Computed values

According to r2SCAN, the (12-1) face of TlAg47S24 (space group Pm) has a surface energy per unit area of 0.39 J/m².
According to r2SCAN, Na3Lu4YAg2O10 (space group R-3m) has a density of 7.18 g/cm^3, an energy relative to the most stable decomposition products of 13 meV per atom and an atomisation energy per atom of 5.73 eV per atom.
According to r2SCAN, MoNi (space group P21/m) has a formation energy of the most stable exchange antisite pair of 1.21 eV.
At the r2SCAN level, RhIrPt (space group Cmcm) shows a formation energy of 0.01 eV per atom.
According to r2SCAN+rVV10, NaCu2AsSe4 (space group I-42m) has a density of 4.85 g/cm^3, an energy relative to the most stable decomposition products of 53 meV per atom and an atomisation energy per atom of 3.27 eV per atom.
At the r2SCAN level, Mg2NiB6 (space group Pbam) shows a density of 3.59 g/cm^3, an energy relative to the most stable decomposition products of 24 meV per atom, an atomisation energy per atom of 5.21 eV per atom and a D(EF) of 0.20 per eV per atom.
According to r2SCAN, Fe2Be (space group I4/mcm) has a V/N of 10.2 Å³ per atom.
At the r2SCAN level, the (001) face of Rh3ZnGeTe (space group P4/nmm) shows a surface energy per unit area of 0.09 J/m².
According to r2SCAN, the (01-12) surface of GeSi (space group R-3m) has a surface energy per unit area of 1.22 J/m².
At the r2SCAN level, Ti35VBeGe35 (space group P1) shows a V/N of 15.8 Å³ per atom.
According to r2SCAN+rVV10, InAlTeO6 (space group P-31c) has a conduction-band density of states effective mass of 0.31 m0, a density of states effective mass of holes mdh of 22.58 m0, a closest approach in energy of the next band to the lowest conduction band in the vicinity of the CBM of 1.71 eV, a lightest principal electron mass of 0.30 m0, a heaviest principal electron mass of 0.33 m0 and an abs(Ec↑ − Ec↓) of 0.00 eV.
According to r2SCAN, costibite CoSbS (space group Pmn21) has a density of 6.91 g/cm^3, an energy relative to the most stable decomposition products of 11 meV per atom and an atomisation energy per atom of 3.74 eV per atom. Measurements on it find a density of 6.89 g/cm³ (costibite, calculated from X-ray cell).
According to r2SCAN, the (110) surface of CaNi6InN2 (space group Fm-3m) (no spin) has a workfunction of 3.81 eV.
According to r2SCAN, Ca2YTh3Sb6 (space group C2/m) has a formation energy of -1.24 eV per atom.
According to HSE06, as a correction to r2SCAN+rVV10, the (021) surface of Zn2Ta2O7 (space group C2/m) (remark: about 1.5 eV less on a face of like energy; the crystal distorts in a learned potential) has an IP (HSE06) of 9.38 eV and a HSE06 electron affinity of the most stable surface of 4.25 eV.
According to PBEsol, AcNiGe (space group P4/nmm) has a net magnetization of 0.00 μB/atom.
According to r2SCAN, the (301) surface of Zr5AgIn2 (space group I4/mcm) has a workfunction of 3.80 eV.
According to HSE06+D3, CsSrSb (space group P4/nmm) has a calculated energy band gap of 2.17 eV.
According to r2SCAN, FeB3 (space group P21/m) has a formation energy of -0.10 eV per atom.
According to HSE06, GaCr2RhO6 (space group R3) has a calculated energy band gap of 3.76 eV.
According to r2SCAN, Y2Os3Ir (space group R-3m) has a formation energy of -0.45 eV per atom.
At the r2SCAN+U level, Hg4Ti6Ta4O25 (space group C2) shows a formation energy of -2.73 eV per atom.
According to r2SCAN, the (0001) face of LaO (space group P-3m1) has a workfunction of 3.18 eV.
At the r2SCAN level, BeAl2SiN4 (space group Pna21) shows a formation energy of -1.49 eV per atom.
At the r2SCAN level, the (10-14) face of AgAuAl2O4 (space group R-3m) shows a surface energy per unit area of 1.00 J/m².
According to r2SCAN, MoTe (space group P63/m) has a modulus of elasticity in shear of 9 GPa and a Young's modulus of 23 GPa.
At the r2SCAN level, Na2Si2O3Se2 (space group P321) shows a density of 2.65 g/cm^3, an energy relative to the most stable decomposition products of 39 meV per atom and an atomisation energy per atom of 4.83 eV per atom.
According to r2SCAN, TaTc24Ge4 (space group I-43m) (no spin) has a formation energy of -0.02 eV per atom.
According to r2SCAN, Ti9O17 (space group Cmcm) has a bulk modulus B of 187 GPa.
According to HSE06, Zn3WN4 (space group Pnma) has a net magnetization of 0.00 μB/atom.
According to r2SCAN, the (110) face of NiCu2AgAuAl2 (space group P4/nmm) (no spin) has a workfunction of 4.70 eV.
According to HSE06, CdBe3Te4 (space group I-42m) has a calculated lowest direct bandgap of 2.78 eV.